* Li2ZnGe (space group F-43m): DFT (r2SCAN) theoretical density 4.45 g/cm3, E_compound − E_competing phases 25 meV per atom, crystal binding energy relative to isolated atoms 2.49 eV per atom [experimental value: Li2ZnGe (low-temperature β, Li2ZnSi type, P-3m1): density = 3.77 g/cm³ (X-ray density, X-ray diffraction)]
* Na₃MoCl₆ (space group #163): r2SCAN+rVV10 theoretical density 2.59 g/cm3, E_compound − E_competing phases 6 meV per atom, crystal binding energy relative to isolated atoms 3.52 eV per atom